LC-ωPBE-D3(BJ)/SMD//B3LYP-D4 predicts that the aqueous Si(OH)3-SiH3 + H2O reaction assisted by H3PO4 (Si–Si cleavage in a cluster model of silicon) (3 further explicit waters, etchant at 1 mol/L, associative path) (remark: this method missed its lab check; in ωB97M-V/SMD it lies below a neighboring minimum, so is no barrier from that side) has a relative Gibbs energy of TS1 (Si-O formation, 25 °C, separated reactants taken as zero) of 73.2 kJ/mol.
PBE0-D3(BJ)/SMD//B3LYP-D4 predicts that the aqueous cleavage of the Si-O bond of Si(OH)-O at a corner of the cube Si8O12, whose other corners bear H (a cluster model of SiO2) by HF2⁻ (3 further explicit waters, etchant at 1 mol/L, associative path) (remark: this method missed its lab check; in ωB97M-V/SMD it lies below a neighboring minimum, so is no barrier from that side) has a relative Gibbs energy of TS1 (Si-F formation, 25 °C, separated reactants taken as zero) of 28.5 kJ/mol.
ωB97M-V/C-PCM//B3LYP-D4 gives the aqueous cleavage of the Si-N bond of SiF2-NH in the ring SiF2NH(SiH2NH)2 (a cluster model of silicon nitride) by HF with H3O⁺ (3 further explicit waters, etchant at 1 mol/L, its parts already together, associative path) (remark: this method missed its lab check; in ωB97M-V/SMD it lies below a neighboring minimum, so is no barrier from that side) a Gibbs free energy difference ΔG at 25 °C of transition state 1 (Si-F formation accompanied by H transfer) with respect to the sum of the isolated reactants of 21.2 kJ/mol.
ωB97M-V/C-PCM//B3LYP-D4 gives Ge-H scission by F⁻(aq) (SiGe model cluster: GeH(SiH3)(OH)-H) (3 further explicit waters, etchant at 1 mol/L, associative path) (remark: this method missed its lab check; no saddle was found, so a constrained structure stands in for it) a relative Gibbs energy of TS1 (Ge-F formation, 25 °C, separated reactants taken as zero) of 59.2 kJ/mol and a free energy of the second transition state (Ge–H bond breaking) relative to the isolated reactants at 25 °C of 140.7 kJ/mol.
ωB97M-V/C-PCM//B3LYP-D4 gives the aqueous cleavage of the Si-Si bond of SiF3-Si(SiH3)3 (a cluster model of silicon) by OH⁻ (3 further explicit waters, etchant at 1 mol/L, associative path) (remark: this method missed its lab check; no saddle was found, so a constrained structure stands in for it; in ωB97M-V/SMD it lies below a neighboring minimum, so is no barrier from that side) a Gibbs free energy difference ΔG at 25 °C of transition state 1 (Si-O formation accompanied by H transfer) with respect to the sum of the isolated reactants of 36.7 kJ/mol.
ωB97M-V/SMD//B3LYP-D4 gives the aqueous oxidation of the Si-H bond of Si(OH)-H on an edge of a ten-atom cage cut from silicon and capped with H, as on a (100) face (a cluster model of silicon) by H2O2 (3 further explicit waters, etchant at 1 mol/L, multistep oxidation) (remark: this method missed its lab check; in ωB97M-V/SMD it lies below a neighboring minimum, so is no barrier from that side) a Gibbs free energy difference ΔG at 25 °C of transition state 1 (Si-O formation accompanied by H transfer) with respect to the sum of the isolated reactants of 69.1 kJ/mol.
ωB97M-V/C-PCM//B3LYP-D4 gives the Si-C bond-breaking step in wet etching of low-k SiCOH (modeled by the SiF3-CH3 cluster) by aqueous OH⁻ (4 further explicit waters, etchant at 1 mol/L, associative path) (remark: this method missed its lab check; in ωB97M-V/SMD it lies below a neighboring minimum, so is no barrier from that side) a Gibbs free energy difference ΔG at 25 °C of transition state 1 (Si-O formation accompanied by H transfer) with respect to the sum of the isolated reactants of 35.2 kJ/mol.
ωB97M-V/C-PCM//B3LYP-D4 predicts that the Ge–H oxidation reaction between the germanium model cluster Ge(GeH3)2F-H and H2O2 in water (3 further explicit waters, etchant at 1 mol/L, multistep oxidation) (remark: this method missed its lab check; in ωB97M-V/SMD it lies below a neighboring minimum, so is no barrier from that side) has a Gibbs activation energy ΔG‡ of TS1 measured from the separate reactants (2 H transfers with formation of the Ge-O bond, 25 °C) of 72.0 kJ/mol.
PBE0-D3(BJ)/SMD//B3LYP-D4 predicts that F⁻-induced Si–O scission of Si(OSiH3)2(NH2)-OSiH3 (SiON cluster model) in water (3 further explicit waters, etchant at 1 mol/L, associative path) (remark: this method missed its lab check; in ωB97M-V/SMD it lies below a neighboring minimum, so is no barrier from that side) has a relative Gibbs energy of TS1 (Si-F formation, 25 °C, separated reactants taken as zero) of 44.8 kJ/mol.
r2SCAN-D4/SMD//B3LYP-D4 predicts that acidic hydrolysis of [GeF4-F]⁻ at the Ge-F bond by H3O⁺(aq) (3 further explicit waters, etchant at 1 mol/L, associative path) (remark: this method missed its lab check; a structure keeps a stray imaginary mode) has a relative Gibbs energy of TS1 (Ge-O formation, 25 °C, separated reactants taken as zero) of 27.1 kJ/mol.
r2SCAN-D4/SMD//B3LYP-D4 predicts that the aqueous cleavage of the Si-N bond of Si(NHSiH3)2(NH2)-NHSiH3 (a cluster model of silicon nitride) by acid hydrolysis with H3O⁺ (3 further explicit waters, etchant at 1 mol/L, associative path) (remark: this method missed its lab check; no saddle was found, so a constrained structure stands in for it) has a relative Gibbs energy of TS1 (Si-O formation, 25 °C, separated reactants taken as zero) of 18.0 kJ/mol.
r2SCAN-D4/SMD//B3LYP-D4 predicts that the aqueous cleavage of the Si-O bond of Si(OH)2-O in the ring Si(OH)2O(SiH2O)2 (a cluster model of strained SiO2) by acid hydrolysis with H3O⁺ (3 further explicit waters, etchant at 1 mol/L, associative path) (remark: this method missed its lab check; in ωB97M-V/SMD it lies below a neighboring minimum, so is no barrier from that side; probably too high, as the hydronium must stay beside the bond) has a relative Gibbs energy of TS1 (Si-O formation, 25 °C, separated reactants taken as zero) of 69.1 kJ/mol, a Gibbs free energy change from the isolated reactants to the second transition state (hydrogen transfer) at 25 °C of 84.9 kJ/mol and a Gibbs free energy of TS3 (Si-O bond cleavage and H transfer) relative to the separated reactants at 25 °C of 86.4 kJ/mol.
r2SCAN-D4/SMD//B3LYP-D4 predicts that the aqueous cleavage of the Si-N bond of Si(OH)2-NH in the ring Si(OH)2NH(SiH2NH) (a cluster model of silicon nitride) by HF with H3O⁺ (3 further explicit waters, etchant at 1 mol/L, its parts already together, associative path) (remark: this method missed its lab check; in ωB97M-V/SMD it lies below a neighboring minimum, so is no barrier from that side) has a Gibbs activation energy ΔG‡ of TS1 measured from the separate reactants (2 H transfers with formation of the Si-F bond, 25 °C) of -9.4 kJ/mol.
LC-ωPBE-D3(BJ)/SMD//B3LYP-D4 gives F⁻ attack on SiF3-H in water with cleavage of the Si–H bond (3 further explicit waters, etchant at 1 mol/L, associative path) (remark: this method missed its lab check; no saddle was found, so a constrained structure stands in for it) a relative Gibbs energy of TS1 (Si-F formation, 25 °C, separated reactants taken as zero) of 32.6 kJ/mol.
LC-ωPBE-D3(BJ)/SMD//B3LYP-D4 gives the aqueous cleavage of the Si-Si bond of SiH2(OH)-SiH2BH3⁻ (a cluster model of boron-doped silicon) by HF2⁻ (3 further explicit waters, etchant at 1 mol/L, associative path) (remark: this method missed its lab check; no saddle was found, so a constrained structure stands in for it; continuum solvation is poor at so high a charge) a relative Gibbs energy of TS1 (Si-F formation, 25 °C, separated reactants taken as zero) of 54.8 kJ/mol.
ωB97M-V/C-PCM//B3LYP-D4 gives the aqueous oxidation of the Si-Si bond of Si(GeH3)(SiH3)(OH)-SiH3 (a cluster model of SiGe) by H2O2 (3 further explicit waters, etchant at 1 mol/L, multistep oxidation) (remark: this method missed its lab check; in ωB97M-V/SMD it lies below a neighboring minimum, so is no barrier from that side) a Gibbs free energy difference ΔG at 25 °C of transition state 1 (Si-O formation accompanied by H transfer) with respect to the sum of the isolated reactants of 72.0 kJ/mol.
LC-ωPBE-D3(BJ)/SMD//B3LYP-D4 predicts that the aqueous oxidation of the Si-Si bond of Si(OSiH3)2(SiH3)-SiH3 (a cluster model of silicon under its native oxide) by HO2⁻ (3 further explicit waters, etchant at 1 mol/L, multistep oxidation) (remark: this method missed its lab check; no saddle was found, so a constrained structure stands in for it) has a relative Gibbs energy of TS1 (Si-O formation, 25 °C, separated reactants taken as zero) of 28.4 kJ/mol.
r2SCAN-D4/SMD//B3LYP-D4 predicts that the aqueous cleavage of the Si-O bond of Si(OH)3-OSi(OH)3 (a cluster model of SiO2) by water (helped by NH4⁺) (3 further explicit waters, etchant at 1 mol/L, associative path) (remark: this method missed its lab check; in ωB97M-V/SMD it lies below a neighboring minimum, so is no barrier from that side) has a relative Gibbs energy of TS1 (Si-O formation, 25 °C, separated reactants taken as zero) of 52.2 kJ/mol and a Gibbs free energy change from the isolated reactants to the second transition state (hydrogen transfer) at 25 °C of 57.9 kJ/mol.
ωB97M-V/C-PCM//B3LYP-D4 predicts that the aqueous cleavage of the Si-O bond of Si(CH3)3-OSi(OH)3 (a cluster model of a silylated oxide or low-k film) by H2O2 (keeping its O-O bond) (3 further explicit waters, etchant at 1 mol/L, associative path) (remark: this method missed its lab check; in ωB97M-V/SMD it lies below a neighboring minimum, so is no barrier from that side) has a Gibbs activation energy ΔG‡ of TS1 measured from the separate reactants (2 H transfers with formation of the Si-O bond, 25 °C) of 149.0 kJ/mol and a relative Gibbs energy of TS2 at 25 °C (Si-O cleavage and 2 H transfers, separated reactants set to zero) of 153.7 kJ/mol.
ωB97M-V/C-PCM//B3LYP-D4 predicts that the Si–H cleavage reaction of SiH2F-H with OH⁻ in water (3 further explicit waters, etchant at 1 mol/L, associative path) (remark: this method missed its lab check; no saddle was found, so a constrained structure stands in for it; in ωB97M-V/SMD it lies below a neighboring minimum, so is no barrier from that side) has a Gibbs free energy difference ΔG at 25 °C of transition state 1 (Si-O formation accompanied by H transfer) with respect to the sum of the isolated reactants of 33.3 kJ/mol.
LC-ωPBE-D3(BJ)/SMD//B3LYP-D4 gives the hydrolytic cleavage in water of the silicon–bromine bond on a halogen-etched silicon surface modeled as a SiH(SiH3)2–Br cluster (3 further explicit waters, in pure water, associative path) (remark: this method missed its lab check; no saddle was found, so a constrained structure stands in for it) a relative Gibbs energy of TS1 (Si-O formation, 25 °C, separated reactants taken as zero) of 22.3 kJ/mol.
PBE0-D3(BJ)/SMD//B3LYP-D4 gives the attack of HF in water that breaks the Si-Si bond of SiH(GeH3)(SiH3)-SiH3 (a model cluster for SiGe) (3 further explicit waters, etchant at 1 mol/L, associative path) (remark: this method missed its lab check; in ωB97M-V/SMD it lies below a neighboring minimum, so is no barrier from that side) a Gibbs activation energy ΔG‡ of TS1 measured from the separate reactants (2 H transfers with formation of the Si-F bond, 25 °C) of 79.8 kJ/mol.
PBE0-D3(BJ)/SMD//B3LYP-D4 predicts that the Ge-Sn bond-breaking step in wet etching of GeSn (modeled by the GeF3-SnH3 cluster) by liquid water (3 further explicit waters, in pure water, associative path) (remark: this method missed its lab check; in ωB97M-V/SMD it lies below a neighboring minimum, so is no barrier from that side) has a Gibbs energy of the first transition state relative to the separated reactants (2 Ge-O bonds form, 25 °C) of 42.5 kJ/mol.
ωB97M-V/C-PCM//B3LYP-D4 predicts that the aqueous cleavage of the Si-O bond of SiF2-O in the ring SiF2O(SiH2O)4 (a cluster model of SiO2) by OH⁻ (3 further explicit waters, etchant at 1 mol/L, associative path) (remark: this method missed its lab check; no saddle was found, so a constrained structure stands in for it) has a Gibbs free energy difference ΔG at 25 °C of transition state 1 (Si-O formation accompanied by H transfer) with respect to the sum of the isolated reactants of 40.3 kJ/mol.
ωB97M-V/SMD//B3LYP-D4 gives the H2NCH2CH2NH2-assisted aqueous reaction SiF3-NHSiH3 + H2O (Si–N cleavage, silicon nitride cluster model) (3 further explicit waters, etchant at 1 mol/L, associative path) (remark: this method missed its lab check; no saddle was found, so a constrained structure stands in for it; in ωB97M-V/SMD it lies below a neighboring minimum, so is no barrier from that side) a relative Gibbs energy of TS1 (Si-O formation, 25 °C, separated reactants taken as zero) of 21.5 kJ/mol.
ωB97M-V/C-PCM//B3LYP-D4 predicts that the aqueous Ge(GeH3)F2–H + F⁻ reaction (Ge–H scission, cluster model of germanium) (3 further explicit waters, etchant at 1 mol/L, associative path) (remark: this method missed its lab check; no saddle was found, so a constrained structure stands in for it; in ωB97M-V/SMD it lies below a neighboring minimum, so is no barrier from that side) has a relative Gibbs energy of TS1 (Ge-F formation, 25 °C, separated reactants taken as zero) of 38.1 kJ/mol.
LC-ωPBE-D3(BJ)/SMD//B3LYP-D4 gives the Si–N bond-breaking reaction of SiF3-N(SiH3)2 (a cluster representing silicon nitride) with F⁻ and NH4⁺ in water (3 further explicit waters, etchant at 1 mol/L, its parts already together, associative path) (remark: this method missed its lab check; no saddle was found, so a constrained structure stands in for it; in ωB97M-V/SMD it lies below a neighboring minimum, so is no barrier from that side) a relative Gibbs energy of TS1 (Si-F formation, 25 °C, separated reactants taken as zero) of 27.6 kJ/mol.
r2SCAN-D4/SMD//B3LYP-D4 predicts that the aqueous oxidation of the Ge-H bond of GeH(GeH3)F-H (a cluster model of germanium) by peracetic acid (3 further explicit waters, etchant at 1 mol/L, multistep oxidation) (remark: this method missed its lab check; no saddle was found, so a constrained structure stands in for it) has a relative Gibbs energy of TS1 (Ge-O formation, 25 °C, separated reactants taken as zero) of 30.5 kJ/mol.
ωB97M-V/C-PCM//B3LYP-D4 gives the aqueous oxidation of the Si-H bond of Si(OSiH3)(SiH3)2-H (a cluster model of silicon's native oxide) by H2O2 (3 further explicit waters, etchant at 1 mol/L, multistep oxidation) (remark: this method missed its lab check; in ωB97M-V/SMD it lies below a neighboring minimum, so is no barrier from that side) a Gibbs activation energy ΔG‡ of TS1 measured from the separate reactants (2 H transfers with formation of the Si-O bond, 25 °C) of 82.4 kJ/mol.
PBE0-D3(BJ)/SMD//B3LYP-D4 gives the aqueous cleavage of the Si-O bond of SiH2(SiH3)-OH (a cluster model of silicon) by F⁻ (3 further explicit waters, etchant at 1 mol/L, associative path) (remark: this method missed its lab check; no saddle was found, so a constrained structure stands in for it) a relative Gibbs energy of TS1 (Si-F formation, 25 °C, separated reactants taken as zero) of 47.6 kJ/mol and a ΔG(TS2, Si–O cleavage + H transfer) vs. separated reactants at 25 °C of 81.2 kJ/mol.
r2SCAN-D4/SMD//B3LYP-D4 gives In-O cleavage by aqueous HO2⁻ (O-O bond preserved) in an In(OH)2(H2O)-OIn(OH)2(H2O) cluster representing In2O3 (3 further explicit waters, etchant at 1 mol/L, a path on which the metal first binds the new group) (remark: this method missed its lab check; no saddle was found, so a constrained structure stands in for it; includes the metal's uptake of water; the metal may hold too few waters; forms with a further bridge, which can be much lower, were left out) a relative Gibbs energy of TS1 (In-O formation, 25 °C, separated reactants taken as zero) of -59.6 kJ/mol.
DLPNO-CCSD(T)/CBS//B3LYP-D4 plus ωB97M-V/SMD solvation gives H3O⁺-mediated Si–N hydrolysis in the SiN_x cluster model SiH(OH)2-NHSiH3 in aqueous acid (3 further explicit waters, etchant at 1 mol/L, associative path) (remark: this method missed its lab check; the vibrations don't confirm a saddle) a relative Gibbs energy of TS1 (Si-O formation, 25 °C, separated reactants taken as zero) of 40.6 kJ/mol.